We ran PET-OMat-S+D3(BJ) (machine-learned potential) on Ba₂LaRuO₆ (space group R3̄) (+1% [0001] uniaxial strain) (remark: not the ground state) and found that its lowest optical phonon at the zone centre (negative if imaginary) is -28.02 cm⁻¹. We ran DFT (LDA) on NaAsH2 (space group Cm) and found that its formation energy is -0.24 eV per atom. When ErHBr2 (space group P63/mmc) is calculated with DFT (LDA), the density of states within about 0.2 eV of the Fermi level is 2.750 states/eV per atom, the spin polarisation near the Fermi level is -96.06 % and the largest spin moment on one atom is 2.735 μB. We ran DFT-r2SCAN on Al₂SbBi (space group I4̄2d) and found that its shear modulus (Hill average) is 29.33 GPa, its Young's modulus (Hill average) is 73.63 GPa, its elastic constant C11 is 77.20 GPa, its elastic constant C12 is 36.41 GPa and its elastic constant C13 is 36.60 GPa.